Compound  Case  Functional  Eckart κ(T) for the highest transition state at T = 100 °C  Eckart κ(T) for the highest transition state at T = 200 °C  Eckart κ(T) for the highest transition state at T = 300 °C  Eckart κ(T) for the highest transition state at T = 400 °C
the gas-phase abstraction Ti(CH3)Cl3 + H → Ti(CH3)Cl2 + HCl  -  ωB97M-V//ωB97X-D3(BJ)  1.1  1  1  1
gas-phase reaction SiCl3(CH2CH2CH3) + SiH3NHSiH3 → SiCl2(N(SiH3)2)(CH2CH2CH3) + HCl  second reactant: a molecular model of an imide bridge; surface modeled: silicon nitride  ωB97M-V//ωB97X-D3(BJ)  1  1  1  1
gas-phase reaction HF + Si(OH)3(Si(OH)3) → SiH(OH)3 + SiF(OH)3  second reactant: a molecular model of an oxygen vacancy, which is an Si-Si bond; surface modeled: silica  ωB97M-V//ωB97X-D3(BJ)  2.2  1.6  1.4  1.3
exchange reaction BCl<sub>3</sub>(g) + Si<sub>2</sub>H<sub>6</sub>(g) → BHCl<sub>2</sub>(g) + SiH<sub>3</sub>SiH<sub>2</sub>Cl(g)  -  ωB97M-V//ωB97X-D3(BJ)  1  1  1  1
the gas-phase protolysis BCl3 + H2O2 → BCl2OOH + HCl  -  ωB97M-V//ωB97X-D3(BJ)  2.6  1.8  1.5  1.3
oxidative addition Ru(tmm)(CO)<sub>2</sub>(g) + NH<sub>3</sub>(g) → RuH(NH<sub>2</sub>)(tmm)(CO)<sub>2</sub>(g)  tmm: trimethylenemethane  ωB97M-V//ωB97X-D3(BJ)  1.1  1  1  1
gas-phase reaction MoH2Cp2 + Si(NH2)3 → MoHCp2 + SiH(NH2)3  second reactant: a molecular model of a K centre, which is a threefold Si with an unpaired electron; surface modeled: silicon nitride  ωB97M-V//ωB97X-D3(BJ)  1  1  1  1
gas-phase reaction HF + Si(NH2)4 → NH3 + SiF(NH2)3  second reactant: a molecular model of an amino group; surface modeled: silicon nitride  ωB97M-V//ωB97X-D3(BJ)  1.1  1  1  1
the gas-phase abstraction AlF3 + SiCl3 → AlF2 + SiCl3F  -  ωB97M-V//ωB97X-D3(BJ)  1  1  1  1
bimolecular gas-phase abstraction step CH₃ + AlCl₃ → CH₃Cl + AlCl₂  -  ωB97M-V//ωB97X-D3(BJ)  1  1  1  1
the gas-phase ligand exchange Ir(MeCp)(cod) + AlH3 → IrH(cod) + AlH2(MeCp)  cod: 1,5-cyclooctadiene  ωB97M-V//ωB97X-D3(BJ)  1  1  1  1
gas-phase reaction MoOCl4 + Si(CH3)(OSiH3)3 → MoO(CH3)Cl3 + SiCl(OSiH3)3  second reactant: a molecular model of a methyl; surface modeled: a low-k organosilicate  ωB97M-V//ωB97X-D3(BJ)  1  1  1  1
reaction of ZrCl<sub>4</sub> with Si<sub>2</sub>H<sub>6</sub> to form Zr(SiH<sub>3</sub>)Cl<sub>3</sub> and SiH<sub>3</sub>Cl in the gas phase  -  ωB97M-V//ωB97X-D3(BJ)  1  1  1  1
the gas-phase reaction Hf(MeCp)2(CH3)2 + cyclo[OSiH2OSiH2OSiH2] → Hf(OSiH2OSiH2OSiH2CH3)(MeCp)2(CH3)  second reactant: a molecular model of a siloxane ring of three Si; surface modeled: silica  ωB97M-V//ωB97X-D3(BJ)  1  1  1  1
gas-phase protolysis IrCp(CO)2 + CH3OH → Ir(CH3O)(CO)2 + CpH  -  ωB97M-V//ωB97X-D3(BJ)  1  1  1  1
the gas-phase ligand exchange Hf(N(CH3)2)4 + BH3 → HfH(N(CH3)2)3 + BH2N(CH3)2  -  ωB97M-V//ωB97X-D3(BJ)  1  1  1  1